{"formula": "HfTa4Mo5", "sg": "P4/mmm", "xc": "r²SCAN", "Ta–Mo nearest-neighbor distance [Å]": 2.77, "Hf–Mo nearest-neighbor distance [Å]": 2.87}
{"formula": "VAu7", "sg": "Fm-3m", "xc": "r²SCAN", "shortest Au–Au distance [Å]": 2.91, "V–Au nearest-neighbor distance [Å]": 2.91}
{"formula": "Pd2MgSc2", "sg": "Immm", "xc": "r²SCAN", "shortest Pd–Pd distance [Å]": 2.63, "Mg–Pd nearest-neighbor distance [Å]": 2.66, "Sc–Pd nearest-neighbor distance [Å]": 2.75}
{"formula": "Au2BaTe2", "sg": "Pnma", "xc": "r2SCAN+rVV10", "Au–Te nearest-neighbor distance [Å]": 2.69, "Ba–Au nearest-neighbor distance [Å]": 3.50}
{"formula": "NO2AsF6", "sg": "C2/m", "xc": "r2SCAN+rVV10", "N–O nearest-neighbor distance [Å]": 1.12, "As–F nearest-neighbor distance [Å]": 1.74}
{"formula": "RhLi2NaCl6", "sg": "R3", "xc": "r²SCAN", "Rh–Cl nearest-neighbor distance [Å]": 2.34, "Li–Cl nearest-neighbor distance [Å]": 2.48, "Na–Cl nearest-neighbor distance [Å]": 2.69}
{"formula": "Cu4LaSr", "sg": "Pmmm", "xc": "r²SCAN", "shortest Cu–Cu distance [Å]": 2.43, "La–Cu nearest-neighbor distance [Å]": 3.17, "Sr–Cu nearest-neighbor distance [Å]": 3.20}
{"formula": "Ir6FeMo", "sg": "P4/mmm", "xc": "r²SCAN", "shortest Ir–Ir distance [Å]": 2.70, "Mo–Ir nearest-neighbor distance [Å]": 2.70, "Fe–Ir nearest-neighbor distance [Å]": 2.71}
{"formula": "RhCa2SrO5", "sg": "Immm", "xc": "r²SCAN", "Rh–O nearest-neighbor distance [Å]": 1.86, "Ca–O nearest-neighbor distance [Å]": 2.28, "Sr–O nearest-neighbor distance [Å]": 2.80}
{"formula": "BiCeSr2O6", "sg": "P2_1/c", "xc": "r²SCAN", "Bi–O nearest-neighbor distance [Å]": 2.23, "Ce–O nearest-neighbor distance [Å]": 2.24, "Sr–O nearest-neighbor distance [Å]": 2.51}
{"formula": "AuPt3Y2Si4", "sg": "P-4m2", "xc": "r²SCAN", "Pt–Si nearest-neighbor distance [Å]": 2.37, "Au–Si nearest-neighbor distance [Å]": 2.51, "Y–Si nearest-neighbor distance [Å]": 3.18}
{"formula": "HoCuSi", "sg": "P63/mmc", "xc": "r²SCAN", "Cu–Si nearest-neighbor distance [Å]": 2.36, "Ho–Cu nearest-neighbor distance [Å]": 3.02}
{"formula": "AlZnBaF7", "sg": "P2_1/c", "xc": "r²SCAN", "Al–F nearest-neighbor distance [Å]": 1.78, "Zn–F nearest-neighbor distance [Å]": 1.98, "Ba–F nearest-neighbor distance [Å]": 2.58}
{"formula": "FeRh6Pt", "sg": "P4/mmm", "xc": "r²SCAN", "shortest Rh–Rh distance [Å]": 2.65, "Fe–Rh nearest-neighbor distance [Å]": 2.67, "Rh–Pt nearest-neighbor distance [Å]": 2.69}
{"formula": "MgRhCuZn", "sg": "F-43m", "xc": "r²SCAN", "Mg–Cu nearest-neighbor distance [Å]": 2.61, "Mg–Rh nearest-neighbor distance [Å]": 2.61, "Rh–Zn nearest-neighbor distance [Å]": 2.61}
{"formula": "UCa2Rb3S6", "sg": "C2/m", "xc": "r2SCAN+rVV10", "U–S nearest-neighbor distance [Å]": 2.65, "Ca–S nearest-neighbor distance [Å]": 2.85, "Rb–S nearest-neighbor distance [Å]": 3.26}
{"formula": "C8H8Cl2CoN2S2", "sg": "C2/c", "xc": "r2SCAN+rVV10", "N–H nearest-neighbor distance [Å]": 1.02, "H–C nearest-neighbor distance [Å]": 1.08, "N–C nearest-neighbor distance [Å]": 1.32, "shortest C–C distance [Å]": 1.39, "C–S nearest-neighbor distance [Å]": 1.70, "Co–Cl nearest-neighbor distance [Å]": 2.24}
{"formula": "V2CrAs4", "sg": "C2/m", "xc": "r²SCAN", "Cr–As nearest-neighbor distance [Å]": 2.45, "V–As nearest-neighbor distance [Å]": 2.47}
{"formula": "Al2BaGeO6", "sg": "C2/c", "xc": "r²SCAN", "Ge–O nearest-neighbor distance [Å]": 1.73, "Al–O nearest-neighbor distance [Å]": 1.76, "Ba–O nearest-neighbor distance [Å]": 2.74}
{"formula": "Ir2RuSc4", "sg": "R-3m", "xc": "r²SCAN", "Sc–Ir nearest-neighbor distance [Å]": 2.74, "Sc–Ru nearest-neighbor distance [Å]": 2.76}
{"formula": "InZn5Y6", "sg": "Immm", "xc": "r²SCAN", "Y–Zn nearest-neighbor distance [Å]": 3.07, "Y–In nearest-neighbor distance [Å]": 3.17}
{"formula": "CuBa2TeO6", "sg": "C2/m", "xc": "r²SCAN", "Te–O nearest-neighbor distance [Å]": 1.91, "Cu–O nearest-neighbor distance [Å]": 1.96, "Ba–O nearest-neighbor distance [Å]": 2.71}
{"formula": "C8H15Cl3HgN2", "sg": "Cc", "xc": "r2SCAN+rVV10", "H–C nearest-neighbor distance [Å]": 1.08, "N–C nearest-neighbor distance [Å]": 1.33, "Hg–Cl nearest-neighbor distance [Å]": 2.44}
{"formula": "EuK2Si4O10F", "sg": "P2_1/m", "xc": "r²SCAN", "Si–O nearest-neighbor distance [Å]": 1.58, "Eu–F nearest-neighbor distance [Å]": 2.25, "Eu–O nearest-neighbor distance [Å]": 2.25, "K–F nearest-neighbor distance [Å]": 2.71, "K–O nearest-neighbor distance [Å]": 2.80}